| formula | system | theory | remark | adsorption energy, defined as E(adsorbate/surface) − E(surface) − E(free adsorbate) [eV] |
|---|---|---|---|---|
| O2 adsorbed on GaN(10-10) with one OH on each top Ga and one H on each top N | coverage 1.01 per nm², intact | HSE06-D3//r2SCAN+rVV10 | not checked against measurements | -0.12 |